Calculations on AlSiSe in R-3m with r²SCAN+rVV10 yield an rms vibrational amplitude of aluminum along a single axis at T = 298 K of 0.101 Å, an rms vibrational amplitude of silicon along a single axis at T = 298 K of 0.093 Å and an rms vibrational amplitude of selenium along a single axis at T = 298 K of 0.099 Å.
Calculations on C14H24Cl12MnN8Nb6 in Fm-3m with r²SCAN+rVV10 yield an rms vibrational amplitude of manganese along a single axis at T = 298 K of 0.105 Å, an rms vibrational amplitude of niobium along a single axis at T = 298 K of 0.104 Å, an rms vibrational amplitude of carbon along a single axis at T = 298 K of 0.162 Å, an rms vibrational amplitude of nitrogen along a single axis at T = 298 K of 0.182 Å, an rms vibrational amplitude of hydrogen along a single axis at T = 298 K of 0.246 Å and an rms vibrational amplitude of chlorine along a single axis at T = 298 K of 0.132 Å.
Calculations on palmierite-type V2Ba3O8 with r²SCAN yield an rms vibrational amplitude of barium along a single axis at T = 298 K of 0.105 Å, an rms vibrational amplitude of vanadium along a single axis at T = 298 K of 0.079 Å and an rms vibrational amplitude of oxygen along a single axis at T = 298 K of 0.126 Å.
Calculations on CaSi2B2O8 in Pnma with r²SCAN yield an rms vibrational amplitude of calcium along a single axis at T = 298 K of 0.082 Å, an rms vibrational amplitude of silicon along a single axis at T = 298 K of 0.059 Å, an rms vibrational amplitude of boron along a single axis at T = 298 K of 0.067 Å and an rms vibrational amplitude of oxygen along a single axis at T = 298 K of 0.079 Å.
Calculations on AlMgLiF6 in P321 with r²SCAN yield an rms vibrational amplitude of lithium along a single axis at T = 298 K of 0.114 Å, an rms vibrational amplitude of magnesium along a single axis at T = 298 K of 0.078 Å, an rms vibrational amplitude of aluminum along a single axis at T = 298 K of 0.072 Å and an rms vibrational amplitude of fluorine along a single axis at T = 298 K of 0.090 Å.
Calculations on Sr3CaIrO6 in R-3c with r²SCAN yield an rms vibrational amplitude of strontium along a single axis at T = 298 K of 0.077 Å, an rms vibrational amplitude of calcium along a single axis at T = 298 K of 0.074 Å, an rms vibrational amplitude of iridium along a single axis at T = 298 K of 0.056 Å and an rms vibrational amplitude of oxygen along a single axis at T = 298 K of 0.083 Å.
Calculations on Sr6YFeB6O18 in R-3 with r²SCAN+U yield an rms vibrational amplitude of strontium along a single axis at T = 298 K of 0.084 Å, an rms vibrational amplitude of yttrium along a single axis at T = 298 K of 0.073 Å, an rms vibrational amplitude of iron along a single axis at T = 298 K of 0.070 Å, an rms vibrational amplitude of boron along a single axis at T = 298 K of 0.077 Å and an rms vibrational amplitude of oxygen along a single axis at T = 298 K of 0.092 Å.
Calculations on Ba2OBr2 in Ibam with r²SCAN+rVV10 yield an rms vibrational amplitude of barium along a single axis at T = 298 K of 0.132 Å, an rms vibrational amplitude of oxygen along a single axis at T = 298 K of 0.128 Å and an rms vibrational amplitude of bromine along a single axis at T = 298 K of 0.153 Å.
With r²SCAN, we obtain for Li2Cu3Se4O14 in C2/c an rms vibrational amplitude of lithium along a single axis at T = 298 K of 0.131 Å, an rms vibrational amplitude of copper along a single axis at T = 298 K of 0.103 Å, an rms vibrational amplitude of selenium along a single axis at T = 298 K of 0.094 Å and an rms vibrational amplitude of oxygen along a single axis at T = 298 K of 0.116 Å.
With r²SCAN+rVV10, we obtain for Eu2KI5 in P2_1/c an rms vibrational amplitude of potassium along a single axis at T = 298 K of 0.202 Å, an rms vibrational amplitude of europium along a single axis at T = 298 K of 0.135 Å and an rms vibrational amplitude of iodine along a single axis at T = 298 K of 0.145 Å.
With r²SCAN, we obtain for La6MnSn2S14 in P3 an rms vibrational amplitude of lanthanum along a single axis at T = 298 K of 0.094 Å, an rms vibrational amplitude of manganese along a single axis at T = 298 K of 0.112 Å, an rms vibrational amplitude of tin along a single axis at T = 298 K of 0.095 Å and an rms vibrational amplitude of sulfur along a single axis at T = 298 K of 0.100 Å.
Calculations on SnFeSbO6 in P4_2nm with r²SCAN+U yield an rms vibrational amplitude of iron along a single axis at T = 298 K of 0.062 Å, an rms vibrational amplitude of tin along a single axis at T = 298 K of 0.054 Å, an rms vibrational amplitude of antimony along a single axis at T = 298 K of 0.051 Å and an rms vibrational amplitude of oxygen along a single axis at T = 298 K of 0.072 Å.
With r²SCAN, we obtain for C54 TiGe2 in Fddd an rms vibrational amplitude of titanium along a single axis at T = 298 K of 0.065 Å and an rms vibrational amplitude of germanium along a single axis at T = 298 K of 0.076 Å.
With r²SCAN, we obtain for CuErBaS3 in Cmcm an rms vibrational amplitude of barium along a single axis at T = 298 K of 0.105 Å, an rms vibrational amplitude of erbium along a single axis at T = 298 K of 0.082 Å, an rms vibrational amplitude of copper along a single axis at T = 298 K of 0.112 Å and an rms vibrational amplitude of sulfur along a single axis at T = 298 K of 0.088 Å.
With r²SCAN, we obtain for ordered Mg0.5Cd0.5S in P-4m2 an rms vibrational amplitude of magnesium along a single axis at T = 298 K of 0.119 Å, an rms vibrational amplitude of cadmium along a single axis at T = 298 K of 0.128 Å and an rms vibrational amplitude of sulfur along a single axis at T = 298 K of 0.113 Å.
Calculations on Al2Ca4Si2O11 in C2 with r²SCAN yield an rms vibrational amplitude of calcium along a single axis at T = 298 K of 0.083 Å, an rms vibrational amplitude of aluminum along a single axis at T = 298 K of 0.061 Å, an rms vibrational amplitude of silicon along a single axis at T = 298 K of 0.059 Å and an rms vibrational amplitude of oxygen along a single axis at T = 298 K of 0.085 Å.
Calculations on AuGa in Pnma with r²SCAN yield an rms vibrational amplitude of gold along a single axis at T = 298 K of 0.105 Å and an rms vibrational amplitude of gallium along a single axis at T = 298 K of 0.106 Å.
Calculations on ScTlTe2 in R-3m with r²SCAN+rVV10 yield an rms vibrational amplitude of thallium along a single axis at T = 298 K of 0.151 Å, an rms vibrational amplitude of scandium along a single axis at T = 298 K of 0.104 Å and an rms vibrational amplitude of tellurium along a single axis at T = 298 K of 0.101 Å.
With r²SCAN, we obtain for Ba2CuScO4 in P4/mmm an rms vibrational amplitude of barium along a single axis at T = 298 K of 0.088 Å, an rms vibrational amplitude of copper along a single axis at T = 298 K of 0.094 Å, an rms vibrational amplitude of scandium along a single axis at T = 298 K of 0.075 Å and an rms vibrational amplitude of oxygen along a single axis at T = 298 K of 0.104 Å.
Calculations on Zr2Se in Pnnm with r²SCAN yield an rms vibrational amplitude of zirconium along a single axis at T = 298 K of 0.069 Å and an rms vibrational amplitude of selenium along a single axis at T = 298 K of 0.070 Å.
With r²SCAN, we obtain for AlTi2N MAX phase an rms vibrational amplitude of titanium along a single axis at T = 298 K of 0.055 Å, an rms vibrational amplitude of aluminum along a single axis at T = 298 K of 0.077 Å and an rms vibrational amplitude of nitrogen along a single axis at T = 298 K of 0.060 Å.
With r²SCAN, we obtain for AlGd3O in Pm-3m an rms vibrational amplitude of gadolinium along a single axis at T = 298 K of 0.088 Å, an rms vibrational amplitude of aluminum along a single axis at T = 298 K of 0.095 Å and an rms vibrational amplitude of oxygen along a single axis at T = 298 K of 0.079 Å.
Calculations on Cu3BiS4 in Pmn2_1 with r²SCAN yield an rms vibrational amplitude of bismuth along a single axis at T = 298 K of 0.144 Å, an rms vibrational amplitude of copper along a single axis at T = 298 K of 0.135 Å and an rms vibrational amplitude of sulfur along a single axis at T = 298 K of 0.145 Å.
With r²SCAN, we obtain for Ga3Tb in P6_3/mmc an rms vibrational amplitude of terbium along a single axis at T = 298 K of 0.082 Å and an rms vibrational amplitude of gallium along a single axis at T = 298 K of 0.091 Å.